| Formula | Symmetry | System | Method | Remark | Result |
|---|---|---|---|---|---|
| Cs2In2As2O | C2/m | (010) surface, 10.8 Å film | HSE06 | - | computed direct gap E_g,dir 1.558 eV |
| Sr2ScSbO6 | C2/m | Bi substituting for Sb, 1 in 4 | HSE06 | - | ΔE_sub 3.1 eV |
| CaH2O2-II | - | neutral missing oxygen atom (v_O) (4-fold site), 40-atom supercell, referenced to the pure elements | SevenNet-l3i5 (machine-learned potential) | - | formation energy E_f 4.1 eV |
| (1 1 0)-oriented ordered Sn0.2Ge0.8 surface | I41/a | H-terminated 9.8 Å slab | HSE06 | - | E_vac − E_CBM 3.2 eV |
| SnZr8 | - | (110) thin film, ~14 Å slab cut parallel to the {100} planes of the cubic parent structure | PBEsol | - | DOS near E_F (about ±0.2 eV) 1.568 states/eV per atom |
| Sn3Pd2IrLa3 | P-62m | neutral palladium-on-lanthanum antisite (Pd_La), 27-atom supercell, referenced to the pure elements | r2SCAN+SOC | doubtful: it includes the strain energy of another functional's geometry | formation energy E_f 2.9 eV |
| RhTeCl | - | neutral missing rhodium atom (v_Rh) in a sheet, 36-atom supercell, referenced to the pure elements | MACE-MPA-0 (machine-learned potential) | - | formation energy E_f 1.1 eV |
| GaAl2PSb2 | Imm2 | (100) surface, 8.4 Å film | vdW-DF2 | - | E_vac − E_CBM 4.0 eV |
| Ga4In4Mg | I4/mmm | neutral indium-on-gallium antisite (In_Ga), 27 atoms/cell | r2SCAN | - | mean radial displacement of the defect's first coordination shell (positive outward) 0.054 Å; max. displacement of host atoms 0.644 Å |
| Pd2AuAgSn4 | P-3m1 | neutral Au vacancy, 32-atom cell, from the pure elements | BEEF-vdW | doubtful: it includes the strain energy of another functional's geometry | formation energy E_f 0.6 eV |
| Pd2Ni3Fe3 | Cmmm | - | PET-OMat-S (machine-learned potential) | - | bulk modulus B 161 GPa |
| Hf4Ru3Ir | I4/mmm | (100) surface, 6.8 Å film | HISS | - | WF 4.4 eV |
| (1 0 0)-oriented calcium carbonate-IIIb surface | P-1 | film 8.7 angstroms in thickness | HSE06 | - | E_vac − E_CBM 0.9 eV |
| TaW2Re4 | I4mm | - | r2SCAN | - | DOS near E_F (about ±0.4 eV) 0.723 states/eV per atom |
| ZrBr2I2 | P-1 | substitutional tantalum on the zirconium site (Ta_Zr), 1 out of 6 | LDA | - | total spin magnetic moment of the cell 0.999 μB; largest single-site spin moment (m_max) 0.607 μB |
| (1 0 0)-oriented MgRbSb surface | P4/nmm | film 21.8 angstroms in thickness | HSE06 | - | E_vac − E_CBM 2.2 eV |
| VMg2O3 | C2/m | - | HSE06 | - | computed largest eigenvalue gap in the neighborhood of the Fermi level 2.908 eV; computed gap between the highest occupied and lowest unoccupied levels 2.908 eV; largest single-site spin moment (m_max) 2.321 μB |
| Bi2AgF8 | C2/m | neutral missing fluorine atom (v_F) (next to 2 Ag), 33 atoms/cell | r2SCAN | - | mean radial displacement of the defect's first coordination shell (positive outward) 0.016 Å; max. displacement of host atoms 0.390 Å |
| MnNiSTe | R3m | - | r2SCAN+rVV10 | - | a 3.900 Å; length of lattice vector c 18.62 Å; mass density 5.551 g cm⁻³; average nearest-neighbor distance 2.326 Å; average layer spacing d_avg 6.207 Å |
| Au2Cu | I4/mmm | (001) surface, 22.9 Å film | HSEsol+SOC | doubtful: it includes the strain energy of another functional's geometry | surface energy per unit area 1.0 J m-2 |
| B2 PdAl | Pm-3m | Cd substituting for Al, 1 in 16 | mBEEF | - | ΔE_sub 1.4 eV |
| Ni2MnGa | I4/mmm | (100) surface, 3.7 Å film | MS0 | doubtful: it includes the strain energy of another functional's geometry | surface energy per unit area 2.0 J m-2 |
| ordered Sn0.25Ge0.75Se0.25Te0.75 | Pm | neutral selenium-on-tellurium antisite (Se_Te) (site 1 of 3), 32-atom supercell, referenced to the pure elements | r2SCAN | - | formation energy E_f -0.2 eV |
| In3AuTi4 | P4/mmm | - | r2SCAN | - | average volume per atom 18 Å^3/atom |